Computed values

| crystal | symmetry | system | theory | remark | isotropic part of the ²⁹Si hyperfine tensor [MHz] | axial component b of the ²⁹Si hyperfine tensor (A∥ = a + 2b) [MHz] |
|---|---|---|---|---|---|---|
| 4H-silicon carbide | P63mc, No. 186 | vacancy-arsenic pair (VSi–AsSi), 4H polytype, charge -2, spin 1/2, on the quasi-cubic site of Si and the quasi-cubic site of Si, about C1 symmetry, nucleus: Si with 4 C at 1.83 to 1.90 Å, 1.83 Å from the atom with the most spin | r²SCAN on HSE06 geometries | the isotropic part lacks core polarization | 32.7 | 0.74 |
| diamond cubic silicon | - | vacancy-gallium pair (VSi–GaSi), charge -1, spin 1, about C3v symmetry, nucleus: Si with 4 Si at 2.36 to 2.37 Å, 3.97 Å from the atom with the most spin, mean of 6 alike | DD-PBE0 on HSE06 geometries | the isotropic part lacks core polarization | -10.9 | -2.00 |